RhKIO6 [P312, no. 149] / r2SCAN / NN I–O separation: 1.91 Å / NN Rh–O separation: 1.99 Å / NN K–O separation: 2.74 Å
ZrK4O4 [P-1, no. 2] / r2SCAN / NN Zr–O separation: 1.97 Å / NN K–O separation: 2.63 Å
Rh4Y3Ca [P4/mmm, no. 123] / r2SCAN / NN Y–Rh separation: 2.92 Å / NN Ca–Rh separation: 2.98 Å
AlFe2La [Pmma, no. 51] / r2SCAN / Fe–Fe nearest-neighbor distance: 2.47 Å / NN Fe–Al separation: 2.56 Å / NN La–Fe separation: 2.98 Å
Bi2Hf3Te2 [C2/m, no. 12] / r2SCAN+rVV10 / NN Hf–Te separation: 2.86 Å / NN Hf–Bi separation: 2.95 Å
Pd12MgSc3 [P4/mmm, no. 123] / r2SCAN / NN Mg–Pd separation: 2.79 Å / Pd–Pd nearest-neighbor distance: 2.79 Å / NN Sc–Pd separation: 2.79 Å
NdHoGeCl2 [P3m1] / r2SCAN+rVV10 / NN Ho–Cl separation: 2.81 Å / NN Ho–Ge separation: 2.86 Å / NN Nd–Cl separation: 2.89 Å
Ba2SrSbO6 [R-3] / r2SCAN / NN Sb–O separation: 1.99 Å / NN Sr–O separation: 2.42 Å / NN Ba–O separation: 2.73 Å
BiSnY2 [Cmcm, no. 63] / r2SCAN+rVV10 / NN Y–Bi separation: 3.05 Å / Sn–Sn nearest-neighbor distance: 3.11 Å
InY3N [Pm-3m, no. 221] / r2SCAN / NN Y–N separation: 2.40 Å / NN Y–In separation: 3.40 Å
GaNi7 [Fm-3m, no. 225] / r2SCAN / NN Ni–Ga separation: 2.48 Å / Ni–Ni nearest-neighbor distance: 2.48 Å
CsGaH4 [Pnma] / r2SCAN / NN Ga–H separation: 1.58 Å / NN Cs–H separation: 3.10 Å